First-principles data

NdSBr (P21/c) / r2SCAN+rVV10 / crystal density: 5.05 g/cm³ / energy above the lowest-energy combination of other phases: -4 meV per atom; vs experiment: density = 5.1 g/cm³ (monoclinic, X-ray density)